crystal	symmetry	method	reflectance (450 nm) [%]	reflectance (550 nm) [%]	reflectance (633 nm) [%]	reflectance (650 nm) [%]
Zr5IrZn4	No. 123	r²SCAN	52	58	57	57